Computed values

[HSE06] V_Ga near the Al2O3/In0.5Ga0.5As(001) interface with As termination, at 5.4 Å into In0.5Ga0.5As off interface 1, the As-terminated In0.5Ga0.5As (001) upper face bordering Al2O3, with bonds to 4 As (remark: one site in one model; a metastable level; the defect moves or rebonds away from this site; not converged with the cell's size; this method missed its lab check): thermodynamic charge-state transition energy (0/-1) from the valence band top of In0.5Ga0.5As = 0.36 eV, conduction band minimum of In0.5Ga0.5As minus the (0/-1) charge transition level = 0.16 eV, (0/-1) charge transition level above the VBM of amorphous Al2O3 = 4.43 eV, E_C − E_t (0/-1, a-Al2O3) = 1.01 eV
[RPBE] orthorhombic Ca2Pt2Cd (Immm, #71) (remark: not checked against measurements): ρλ along the a axis at constant λ = 12.3 ×10⁻¹⁶ Ω m², resistivity–mean free path product for transport along b, constant-λ approximation = 14.1 ×10⁻¹⁶ Ω m², product of bulk resistivity and electron mean free path for current along c, with constant mean free path = 21.9 ×10⁻¹⁶ Ω m², (ρ₀λ)_avg, average over transport directions, constant mean free path = 15.2 ×10⁻¹⁶ Ω m²
[r²SCAN on HSE06 geometries] orthorhombic hafnia (HfO2) (Pca21, #29), Ti_Hf-H_i, defect charge +2, electron spin 1/2, point symmetry ~C1 (remark: the electron may be partly the host's own): total spin population on the H atoms = 0.00 electrons, total spin population on the Hf atoms = -0.02 electrons, total spin population on the O atoms = 1.06 electrons, total spin population on the Ti atoms = -0.04 electrons
[HSE06] zinc-blende ZnSe, Pb_Zn, lowest formation energy configuration for each q (remark: not checked against measurements): change in defect formation energy at -1.5% volumetric strain under hydrostatic deformation, charge state +1, Fermi level at the VBM = 145 meV, change in defect formation energy at +1.5% volumetric strain under hydrostatic deformation, charge state +1, Fermi level at the VBM = -140 meV, formation energy at -2% (001) biaxial strain relative to the unstrained crystal, charge state +1, Fermi level at the valence band maximum = 217 meV, formation energy at +2% (001) biaxial strain relative to the unstrained crystal, charge state +1, Fermi level at the valence band maximum = -67 meV, formation energy relative to the unstrained crystal at -1% strain under [110] uniaxial stress, charge +1, Fermi energy at the valence band edge = 84 meV, formation energy relative to the unstrained crystal at +1% strain under [110] uniaxial stress, charge +1, Fermi energy at the valence band edge = -16 meV
[CCSD(T)//ωB97X-D3(BJ)] the gas-phase insertion SiCl(CH3)3 + SiF2 → CH3SiCl(CH3)SiF2CH3 (remark: the same calculation in ωB97M-V missed its lab check on activation energies): enthalpy of activation at 298 K (singlet pathway, from separated reactants) = 151.5 kJ/mol
[r2SCAN] non-crystalline In-Zn oxide of metal composition In:Zn = 1:3, In atom (bonded to 5 O; 2.91 Å from the defect) at interstitial H (charge +1; as a hydroxyl; nearest metals Zn at 2.3 Å, Zn at 2.5 Å, In at 2.6 Å, In at 2.9 Å and Zn at 2.9 Å) (remark: not checked against measurements; a learned potential made the glass; includes a lasting rearrangement of the glass; without the cell's charged background, about 0.2 eV higher per unit of positive charge; with the core hole its sign may differ): initial-state ΔBE(In 1s) vs. the In mean in the defect-free film = -0.16 eV, initial-state In 1s core-level binding energy shift relative to the same atom in the defect-free structure = -0.07 eV
[HSE06 on r²SCAN+rVV10 geometries] Hf0.5Zr0.5O2:Ba (Pca2₁, 3.12% cation-site substitution, 1.56% of O sites vacant for charge balance), (001) layer, -1% biaxial strain, one quasi-random Zr16Hf15BaO63 structure, lowest polarization-inversion path found with no constraint on the path, 32 formula units: calculated band gap (at the transition state) = 5.5 eV
[binary-encounter-Bethe (BEB) theory on Hartree-Fock orbitals with an ωB97M-V threshold] gaseous Ti(NH2)3, name: triamidotitanium (remark: not checked against measurements): total electron-impact ionization cross section at 50 eV = 10.9 Å², total electron-impact ionization cross section at 70 eV = 11.6 Å², total electron-impact ionization cross section at 100 eV = 11.5 Å², total electron-impact ionization cross section at 200 eV = 9.35 Å²
[ωB97M-V/SMD//B3LYP-D4] aqueous cleavage of the B-O bond of B(OH)F-OSi(OH)3 (a cluster model of borosilicate glass) by F⁻ with NH4⁺, associative mechanism, 3 additional explicit waters, preformed etchant complex at 1 mol/L (remark: this method missed its lab check): G_rel of the reactant complex (RC) at 25 °C, with the infinitely separated reactants set to zero = 11.6 kJ/mol, G_rel of the 1st intermediate (adduct, T = 25 °C, referenced to separated reactants) = -30.4 kJ/mol, relative Gibbs energy of the adduct INT2 (25 °C, separated reactants as zero) = 30.6 kJ/mol, relative Gibbs energy of the post-reaction complex (25 °C, separated reactants as zero) = -20.9 kJ/mol
[TASK] Sn on Ga's site with added H near the interface of amorphous Al2O3 on β-Ga2O3(-201), at a depth of 0.5 Å inside the β-Ga2O3, measured from interface 1 (remark: one site in one model; a metastable level in HSE06; the same calculation in HSE06 missed its lab check): (+2/+1) charge transition level above the VBM of β-Ga2O3 = 3.87 eV
[DD-PBE0] one H atom captured in an O vacancy in a-GaSnZnO_x (Ga:Sn:Zn = 1:2:4), no. of sampled sites that can trap electrons: 6, Fermi level position: CBM (remark: a learned potential made the glass; not checked against measurements): percentage of sites with q = -1 as the lowest-energy charge state = 67 %, percentage of sites with q = +1 as the lowest-energy charge state = 33 %
[r²SCAN on r²SCAN+rVV10 geometries] hydroxylated SnO2(110) surface of rutile carrying 4.7 terminal plus 4.7 bridging OH per nm², surface Sn atom (bonded to 5 O, and to S of the adsorbate; 1.9 Å below the adsorbate-free surface's top heavy atom) beside the adsorbed product of the step OH* + H2S → SH* + H2O, adsorption density 0.78 nm⁻² (remark: the product may have lower forms): atoms-in-molecules (AIM) charge on Sn in the ground state = 2.39 e, Bader charge of Sn with the core hole (hole charge included) = 2.64 e
[ωB97M-V/SMD//B3LYP-D4] third transition state in the aqueous cleavage of the Si-O bond of Si(CF3)(OH)2-OSiH3 (a cluster model of a low-k film or a silane's monolayer) by acid hydrolysis with H3O⁺, 3 further explicit waters, etchant at 1 mol/L, associative path; at this point: Si-O breaks and H transfer: Si–O(leaving group) Wiberg bond index = 0.18, partial charge on the central Si from IAO population analysis = 1.77 e, IAO atomic charge on the departing O atom = -0.85 e
[r2SCAN] SiC (P63mc), interstitial O at the Si core of the basal 90° Shockley partial, 4H polytype, Burgers vector 1/3⟨1-100⟩, line along ⟨11-20⟩, glide plane (0001), core structure: glide set, with the double-period reconstruction, one defect per 12.3 Å of line (remark: not checked against measurements): +2/0 charge-state transition energy at the dislocation core, referenced to the bulk valence band edge = 0.63 eV, charge transition level ε(0/-2) in the bulk, relative to the VBM = 2.03 eV
[PBEsol on HSE06 geometries] A-type lanthana, Si_La-Sr_La, defect charge +1, electron spin 1/2, point symmetry ~C1 (remark: a lower, rearranged state exists): total spin population on the La atoms = -0.01 electrons, total spin population on the O atoms = 1.00 electrons, total spin population on the Si atoms = 0.00 electrons, total spin population on the Sr atoms = 0.00 electrons
[r²SCAN-D4/SMD//B3LYP-D4] reaction of H3PO4 with Si(OSiH3)(OH)2–OSiH3 (model compound for SiO2) that cleaves the Si–O linkage in aqueous solution, no added explicit waters, c(etchant) = 1 mol dm⁻³, via an associative pathway (remark: this method missed its lab check): ΔG‡(25 °C, largest rise from reactants or any earlier minimum) = 72.6 kJ/mol, decadic logarithm of the Eyring–Polanyi rate per bond in s⁻¹ at 25 °C with etchant at 1 mol dm⁻³ = 0.1
[rev-vdW-DF2] an antiparallel bilayer of GaSe-type AlTe in AbbA CbbC stacking, sites lettered from the bottom, anions in capitals (remark: not checked against measurements): interlayer shear frequency ω_S in the rigid-layer model = 14.0 1/cm, out-of-plane rigid-layer mode frequency = 23.5 1/cm
[PBEsol on HSE06 geometries] beta-Si3N4 (P63/m), Se on N's site, charge +2, spin 1/2, on the N site with 3 Si at a mean 1.73 Å, about C3h symmetry, nucleus: Si with 4 N at 1.72 to 1.74 Å, 4.4 Å from the atom with the most spin, mean of 6 alike: net spin within the atom's Voronoi cell = 0.000 electrons
[r²SCAN+rVV10] NH2-terminated α-cristobalite SiO2(101) at 4.9 NH2 nm⁻², etch step (*O)3Si(OH) + H2O(g) → (*O)2Si(OH)2 + *OH (H2O breaking the Si-O back bond), lateral cell size: 1.63 nm² (remark: the surface is metastable, as it has a lower form; charges from the smooth valence density): transition-state Bader charge summed over all atoms of the incoming gas = -0.12 e, net Bader charge on the atoms originating from the gas, with the products adsorbed = -0.13 e
[RPBE on r²SCAN geometries] substitutional zinc on an niobium site in a-Ni60Nb40, average over sites (remark: not checked against measurements; a learned potential made the glass; only 2 sites gave a value; sites were chosen for an easy hop of the host's atom): vacancy binding energy, E_b, with a neighbouring Nb vacancy (positive if attractive) = -0.07 eV, migration barrier into a neighboring Nb vacancy = 0.43 eV
[B2GP-PLYP-D3(BJ)//ωB97X-D3(BJ)] the gas-phase dissociative electron attachment e⁻ + Zr(tBu)(OMe)3 → Zr(OMe)3⁻ + tBu (remark: not checked against measurements): thermodynamic threshold (T = 0 K) = 2.36 eV
[rev-vdW-DF2] reaction SiH2I2* → SiHI2* + H* on Si-terminated IrSi(011) (axes b < a < c) precovered with 4.4 PF3 per nm², periodic surface cell of 1.57 square nanometres (remark: this method missed its lab check on clean surfaces' barriers; the barrier may be too low, as DFT didn't follow the whole path): forward barrier E_a,fwd, referenced to the adsorbed reactant = 1.40 eV, E_a,app (from the gas-phase reactant) = 1.04 eV
[RPBE on rescaled r²SCAN geometries] NiAl (Pm-3m), Cu-O pair (Cu on Ni's site and O off-centre on a vacant Ni site), CsCl type structure, 108-site supercell, 3.30 Å apart, on lattice sites 4.05 Å apart, sharing 2 host neighbours, O beside 4 Al and 1 Ni (remark: not checked against measurements; may include binding to the vacancy beside O): binding energy (positive for attraction) = -0.025 eV
[harmonic transition-state theory on r²SCAN+rVV10//rev-vdW-DF2] reaction HCOOH* → HCO* + OH* on Rh(111) precovered with 2.5 Me-amd per nm², 1.57 nm² cell, Me-amd: N,N'-dimethylacetamidinate (remark: the same calculation in rev-vdW-DF2 missed its lab check on clean surfaces' barriers; the barrier may be too high, as the path starts above the reactants' lowest state; the slab's lower magnetic state isn't used): log10 k_fwd (s⁻¹) at 200 °C = 7.8, log10 k_fwd (s⁻¹) at 300 °C = 8.3, log10 k_fwd (s⁻¹) at 400 °C = 8.8, lg(k_rev/s⁻¹) at 300 °C, site-normalised, unit coverages = 6.8
[transition-state theory with Eckart tunneling on ωB97M-V//ωB97X-D3(BJ)] the gas-phase protolysis WCl5F + HF → WCl4F2 + HCl (remark: this method missed its lab check on rates): log₁₀[k_∞(100 °C)/(cm³ molec⁻¹ s⁻¹)] = -23.2, log₁₀[k_∞(200 °C)/(cm³ molec⁻¹ s⁻¹)] = -21.1, log₁₀[k_∞(300 °C)/(cm³ molec⁻¹ s⁻¹)] = -19.7, log₁₀[k_∞(400 °C)/(cm³ molec⁻¹ s⁻¹)] = -18.7
[r²SCAN-D4//ωB97X-D3(BJ)] reactant complex of the gas-phase oxidative addition Ir(MeCp) + Cl2 → Ir(MeCp)Cl2, spin multiplicity 3 (remark: not checked against measurements; strong spin-orbit coupling is left out): enthalpy relative to the separated reactants at 298 K = -22.7 kJ/mol
[DD-PBE0 on HSE06 geometries] antiferrodistortive STO, vanadium-for-Ti substitution, charge -1, spin 1, about C1 symmetry, nucleus: Ti with 6 O at 1.84 to 2.04 Å, 3.85 Å from the atom with the most spin (remark: not checked against measurements; some of the distortion may be the host's own): e²qQ/h of ⁴⁷Ti = -11.2 MHz
[HSE06 on r²SCAN geometries] amorphous oxide with a metal composition of In:Ga:Zn = 2:3:1, Zn atom (neighbours O at 1.96, 1.99, 2.04 and 2.18 Å; nearest metal Ga at 2.85 Å; 5.02 Å from the defect) at an O vacancy (charge +1; the missing O was bonded to 1 In and 2 Ga; nearest metals In at 1.4 Å, Ga at 2.0 Å, Ga at 2.4 Å, In at 3.3 Å and Zn at 3.5 Å) (remark: a learned potential made the glass; this form is never the stable one in HSE06): s-orbital spin population in the atom's PAW sphere = 0.001 electrons, spin-up minus spin-down p occupancy of the atom's PAW sphere = 0.001 electrons, local d spin magnetization in the PAW sphere = 0.001 electrons
[PBEsol on rescaled r²SCAN geometries] excess fluorine atom in a-Ta50C25N25, ensemble average over cells, no zero-point contribution (remark: not checked against measurements; a site's energy may be too low, if the glass itself settled; a most stable site has a host atom moved to another place, and a lower one may have been missed; an unconverged hop may be higher; the glass itself settled at a site, which makes this unsure; for H in metallic glasses such barriers are mostly above the measured ones; a learned potential made the glass): activation energy of the diffusion coefficient = 2.83 eV
[r²SCAN with HSE06 band edges] orthorhombic ordered Mg0.5Zn0.5O (Pmc21, #26), W_Mg, alloy with ordered site occupancies (remark: a further charge may be stable): most positive stable charge state = 4 e, lowest charge state that is stable = 0.00 e
[r2SCAN] V_GaH_2 complex near the Al2O3/GaN(0001) interface, 3.4 Å deep in GaN, interface 1, Ga-face (0001) GaN/Al2O3 (remark: one site in one model; one charge is only metastable; includes a wider rearrangement of the stack; the same calculation in HSE06 missed its lab check): thermodynamic charge-state transition energy (+4/+3) from the valence band top of GaN = -0.22 eV
[HSE06] α-aluminum oxide, V_O-V_O, total magnetic moment 0 μB for q = +2 and 1 μB for q = +1: mass-weighted structural difference ΔQ = (Σ m_i ΔR_i²)^½ between charge states +2 and +1 = 1.45 amu^½ Å, largest atomic displacement between the +2 and +1 charge states = 0.13 Å